r²SCAN gives CdZn3Se2Te2 (Pm, monoclinic) a hole conductivity effective mass (directional harmonic mean) of 0.244 m₀.

LDA gives Al4SnSiSe2 (I-4) a hole conductivity effective mass (directional harmonic mean) of 0.465 m₀ and an Al2SiSe–Al2SnSe mixing energy (I-42d endmembers as reference) of 10.93 meV per atom.

HSE06 gives BaSrAsI (R3m, rhombohedral) (remark: doubtful) a hole conductivity effective mass (directional harmonic mean) of 0.804 m₀.

r²SCAN predicts that SrLa2TiO6 (R-3, rhombohedral) has a hole conductivity effective mass (directional harmonic mean) of 1.567 m₀.

PBEsol gives CdPb4S2Se3 (Imm2, orthorhombic) (remark: doubtful) a hole conductivity effective mass (directional harmonic mean) of 0.667 m₀.

r²SCAN gives HgZnSeS (Cc) a hole conductivity effective mass (directional harmonic mean) of 0.183 m₀, a highest zone-center phonon frequency of the computed cell of 304.4 cm-1 and a HgZnS2–HgZnSe2 mixing energy (I-42d endmembers as reference) of 3.495 meV per atom.

SCAN+rVV10 gives ScIn3O4Cl2Br2 (Fmm2, orthorhombic) (remark: doubtful) a hole conductivity effective mass (directional harmonic mean) of 1.677 m₀.

PBEsol gives Cs2TlInI4 (P2/m) (remark: doubtful) a hole conductivity effective mass (directional harmonic mean) of 1.106 m₀.

SOGGA gives CsLiCdTeSe (C2221, orthorhombic) a hole conductivity effective mass (directional harmonic mean) of 0.467 m₀, a G_Hill of 11.62 GPa, a Young's modulus (Voigt–Reuss–Hill average) of 29.65 GPa, a highest zone-center phonon frequency of the computed cell of 320.2 cm-1, a CsLiCdTe2–CsLiCdSe2 mixing energy (I-4m2 endmembers as reference) of 9.464 meV per atom and a VRH Poisson's ratio of 0.276.

vdW-DF2 predicts that Y2ScAg3O6 (C2/m, monoclinic) (remark: doubtful) has a hole conductivity effective mass (directional harmonic mean) of 0.813 m₀.

LDA gives Cu2InAlSe3S (P1, triclinic) a hole conductivity effective mass (directional harmonic mean) of 0.288 m₀.

r²SCAN gives SiGe9 (R3m, rhombohedral) a hole conductivity effective mass (directional harmonic mean) of 0.075 m₀.